Computed values

LaCoPdP2, (110) film, about 8 Å thick ({100} on the underlying tetragonal axes), with Ni for the outermost Co / PBEsol / density of states within about 0.2 eV of the Fermi level: 0.548 states/eV per atom